Calculated properties

Calculations on the $\mathrm{Zr_{Al}}$–$\mathrm{O_{N}}$ complex in wurtzite AlN (space group P6$_3$mc) (charge -1, spin 1/2, about Cs symmetry, nucleus: Al with 4 N at 1.88 to 1.90 Å, 5.32 Å from the atom with the most spin, mean of 2 alike) with HSE06 (remark: the isotropic part lacks core polarization) yield a ²⁷Al principal hyperfine constant A$_{ii}$ (smallest in magnitude) of 13.3 MHz, an intermediate-magnitude principal component of A(²⁷Al) of 13.3 MHz and a largest-magnitude principal value of the ²⁷Al hyperfine tensor of 15.9 MHz. Calculations on a $\mathrm{Be_{Al}}$ center in corundum (Al$_2$O$_3$) (charge 0, spin 1/2, about C1 symmetry, nucleus: Al with 6 O at 1.85 to 1.97 Å, 3.35 Å from the atom with the most spin) with HSE06 (remark: the isotropic part lacks core polarization) yield a ²⁷Al principal hyperfine constant A$_{ii}$ (smallest in magnitude) of -3.77 MHz, an intermediate-magnitude principal component of A(²⁷Al) of -4.90 MHz and a largest-magnitude principal value of the ²⁷Al hyperfine tensor of -5.36 MHz.